Simulation summary

InAl2Sb3 (space group I-4m2), (100) surface, 11.1 Å film by WC (remark: doubtful: it includes the strain energy of another functional's geometry) => surface energy σ 0.6 J/m2
rock-salt InN (space group Fm-3m), (001) surface plane, 4.7 Å thick by SevenNet-l3i5 (machine-learned potential) => surface energy σ 0.6 J/m2
As2In5P2Sb (space group I-4m2), (100) surface plane, 8.6 Å thick by PET-MAD-S 1.6 (machine-learned potential) => surface energy σ 0.6 J/m2
half-Heusler AgMgSb, (110) surface plane, 11.4 Å thick by MACE-MPA-0 (machine-learned potential) => surface energy σ 0.6 J/m2
MgZnSe2 (space group P4/mmm), (110) surface, 13.6 Å film by CHGNet 0.3.0 (machine-learned potential) => surface energy σ 0.1 J/m2
CoGeRuZn (space group F-43m), (110) surface plane, 6.2 Å thick by MACE-MPA-0 (machine-learned potential) => surface energy σ 1.4 J/m2
Sn7S2Se5 (space group C2/m), (100) surface, 8.4 Å film by vdW-DF => surface energy σ 0.3 J/m2
D03 Fe3Ni, (110) surface plane, 4.0 Å thick by SevenNet-l3i5 (machine-learned potential) => surface energy σ 1.4 J/m2
BaFLiTe (space group P4/nmm), (100) surface plane, 6.7 Å thick by GGA-PBE (remark: doubtful: it includes the strain energy of another functional's geometry) => surface energy σ 0.6 J/m2
NbW2Mo (space group Cmm2), (010) surface, 6.7 Å film by GGA-PBEsol => surface energy σ 3.3 J/m2
KI (space group Pm-3m), (110) surface, 6.1 Å film by GGA-PBE => surface energy σ 0.1 J/m2 [expt.: KI (Fm-3m): surface energy = 0.139 J/m² ((001) face, extrapolated to 0 K, cleavage or contact angle)]
Ge3STe2 (space group Cm), (010) surface, 6.1 Å film by GGA-PBEsol => surface energy σ 0.4 J/m2
NiZr2 (space group I4/mcm), (101) surface plane, 8.0 Å thick by r²SCAN => surface energy σ 1.9 J/m2
In4GaAs2Bi3 (space group I-4m2), (100) surface, 9.2 Å film by GGA-PBE => surface energy σ 0.3 J/m2
layered hexagonal AlN (space group P63/mmc), (10-10) surface, 8.6 Å film by PET-OMat-S+D3(BJ) (machine-learned potential) => surface energy σ 2.3 J/m2
ordered NiGe0.5Si0.5 (space group Pmn21), (100) surface plane, 10.1 Å thick by PET-OMat-S (machine-learned potential) => surface energy σ 1.5 J/m2